{"formula": "B31 nickel monosilicide(001)", "case": "without spin polarization", "xc": "DFT (PBEsol)", "E_surf [J m⁻²]": 2.0}
{"formula": "Bi4Te5S", "sg": "Cm", "xc": "DFT (r2SCAN)", "remark": "the doped crystal may be unstable", "electron-phonon coupling strength calculated with r2SCAN for 0.05 added electrons per atom": 0.67, "logarithmic average phonon frequency ω_log at a doping of 0.05 electrons per atom in r2SCAN [meV]": 6.3, "anisotropic Tc at a doping of 0.05 electrons per atom (r2SCAN) [K]": 2.1, "superconducting critical temperature Tc with 0.05 added electrons per atom in r2SCAN [K]": 2.0}
{"formula": "CuMg2AlTe4", "sg": "I-42m, tetragonal", "xc": "Boltzmann equation in r2SCAN", "coherence fraction κC/(κP + κC) at room temperature from r2SCAN BTE calculations [%]": 1.05, "ratio of maximum to minimum directional lattice thermal conductivity at room temperature from the Boltzmann transport equation with the r2SCAN functional": 1.09, "smallest principal value of the lattice thermal conductivity tensor at room temperature calculated with the r²SCAN functional [W/(m·K)]": 6.65, "average frequency-normalised phonon linewidth at room temperature (Boltzmann transport, r2SCAN) [%]": 1.31, "r2SCAN BTE lattice thermal conductivity at room temperature, averaged over x, y and z [W/(m·K)]": 7.05}
{"formula": "RbAgHfTe3", "sg": "P21/m, monoclinic", "xc": "hybrid DFT (HSE06)", "calculated minimum direct energy gap [eV]": 0.87, "calculated Eg^SOC [eV]": 0.69, "density ρ [g/cm³]": 6.30, "energy above the convex hull of competing phases [meV per atom]": -6}
{"formula": "ZnIn2SnP4", "sg": "I-4, tetragonal", "xc": "hybrid DFT (HSE06)", "calculated minimum direct energy gap [eV]": 1.46}
{"formula": "LaPt5", "sg": "P6/mmm, hexagonal", "xc": "DFT (r2SCAN)", "electron-phonon resistivity at 300 K [μΩ cm]": 22}
{"formula": "ScGa(BO3)2", "sg": "R-3", "xc": "DFT (r2SCAN)", "density ρ [g/cm³]": 4.16, "energy above the convex hull of competing phases [meV per atom]": 0, "cohesive energy per atom [eV/atom]": 6.44}
{"formula": "Sc3AlN2", "sg": "P63/mmc", "xc": "DFT (r2SCAN)", "calculated band-gap energy [eV]": 0.0}